Computed values

At the r2SCAN0 level, TlRhF6 [R-3, rhombohedral] shows a cell volume per atom of 13 Å3/atom.